crystal, space group, system, functional, remark, result
HfO2, Pca21, Al on Hf's site next to Sr on Hf's site, HSE06, the host may rearrange around Al_Hf–Sr_Hf(0), total magnetisation (charge state 0) 1 μB
cubic ScPd2Ga, "Fm-3m, #225", "neutral V_Pd, μ_Pd at the Pd-rich limit", r²SCAN, -, formation energy of the unrelaxed defect 1.44 eV; change in net magnetic moment 0.0 μB